DFT results

Calculations on P4S5 (P21/m) (+1.5% uniaxial strain along [001], other dimensions held) with PBE0 yield a theoretical band gap of 4.08 eV.